| Formula | System | Method | Remark | Result |
|---|---|---|---|---|
| decomposition of chemisorbed or physisorbed BBB to surface-bound B2 and B on Ni/Si-terminated NiSi(111) | - | r2SCAN+rVV10//rev-vdW-DF2 | the same calculation in rev-vdW-DF2 missed its lab check; the surface itself rearranges; the saddle has no imaginary mode on a rigid slab; the barrier may be too low, as DFT didn't follow the whole path | E_TS − E_IS, with the adsorbed reactant as initial state 0.77 eV |
| surface reaction CH3NC(CH3)(O)NCH3_ads → CH3NC(CH3)O_ads + CH3N_ads over Ru(10-11) | - | optB88-vdW//rev-vdW-DF2 | the same calculation in rev-vdW-DF2 missed its lab check | E_TS − E_IS, with the adsorbed reactant as initial state 0.51 eV |
| MoOCl4* → MoOCl3* + Cl* on Mo(110) precovered with 7.1 CH3/nm² | supercell area of 1.12 nm² | optB88-vdW//rev-vdW-DF2 | the same calculation in rev-vdW-DF2 missed its lab check on clean surfaces' barriers; the layer rearranges into a higher form than its reference, and a lower one may exist; the barrier may be too high, as the path starts above the reactants' lowest state | E_TS − E_IS, with the adsorbed reactant as initial state 0.87 eV |
| CH3CH(CH3)OH* dissociation to CH3C(CH3)OH* + H* at the (111) surface of iridium | - | RPBE//rev-vdW-DF2 | - | E_TS − E_IS, with the adsorbed reactant as initial state 0.94 eV; energy of the activated complex relative to the reactant in the gas phase 0.97 eV |